DFT results

Compound & Symmetry & Case & Theory & Remark & Computed band gap Eg [eV] & measured \\
\hline
Ta2MoSi2C5 & P3m1 & P3m1-ordered, unlike-pair fraction 21% & GGA-PBEsol & - & 0.00 & - \\
Pd3Ag2Sn & Cmmm & - & GGA-PBEsol & - & 0.00 & - \\
TiNb2Si2 & P4/mbm & - & TPSS & - & 0.00 & - \\
EuNi4Sb2 & R-3m & - & HSE & - & 0.00 & - \\
Cd6S4SeTe & P3m1 & - & r²SCAN & - & 0.30 & - \\
V2TaNbO8 & Cmm2 & ferromagnetic configuration & r²SCAN & - & 0.28 & - \\
Fe3GeO4 & I-42m & external pressure of 6 GPa & HSE & not the ground state & 0.00 & - \\
BaSnSb2O8 & C2/m & - & GW (G0W0 from r2SCAN) & - & 4.18 & - \\
CdBe2HgTe4 & I-42m & - & r²SCAN & - & 1.24 & - \\
In3Se4 & R-3m & -3.6% uniaxial strain along [1-100] & rVV10 & - & 0.00 & In3Se4 (phase not stated): optical gap = 0.55 eV (approximate, self-doped n-type) \\
C5H5NO3S & P21/c & external pressure of 4 GPa & DD-RSH-CAM & - & 5.60 & - \\
SnIn6Te10 & R-3m & - & rVV10 & - & 0.00 & - \\
MgCo4Zn3 & P4/mmm & - & PBEsol+SOC & - & 0.00 & - \\
Ag2CdSnSe4 & Fmm2 & - & GGA-PBEsol & - & 0.00 & - \\
KCN & Cc & external pressure of 0.5 GPa & HSE & - & 6.97 & - \\
Hf2Nb2B3 & C2/m & (001) in-plane biaxial strain of +2% & r²SCAN & - & 0.00 & - \\
La4YZr3Bi2Sb2 & C2 & - & r²SCAN & - & 0.00 & - \\
Zr2FeAs2 & P63/mmc & - & HSE & - & 0.00 & - \\
Ti6C3S2 & C2/m & - & PBEsol+DMFT & - & 0.00 & - \\
Hf5SnN8 & F-43m & - & HSE & - & 2.05 & - \\
CsRbMgI4 & Cmcm & - & B1WC & - & 3.66 & - \\
Al2SnSe & I-42d & - & DD-r2SCANH & - & 1.67 & - \\
KCN5O2 & Cc & - & HSE & - & 4.33 & - \\
Rb2CaMgSb2 & P-4m2 & - & PBEsol+D3 & - & 1.12 & - \\
Sm4SbSe3 & I4/mmm & -1% biaxial strain in the (001) plane & HISS & - & 0.00 & - \\
SnSi9C2 & P3m1 & - & rMS-RPBEl & - & 0.00 & - \\
KCaSbBr2Cl4 & C2 & - & M05 & - & 5.13 & - \\
SC16 GaAs & - & +1% uniaxial deformation along [110] & HSE & - & 0.00 & unstrained GaAs (F-43m): band gap = 1.43 eV (bulk) \\
LiZnCl3 & Cmc21 & - & r2SCAN+D3(BJ) & - & 5.03 & - \\
TaRhAl5 & P4/mmm & - & WC & - & 0.00 & - \\
PdN2F14 & I4/m & +4.5% biaxial strain in the (001) plane & DD-RSH-CAM & - & 9.67 & - \\
Li2AgAsI6 & R-3 & external pressure of 4 GPa & HSE & - & 2.52 & - \\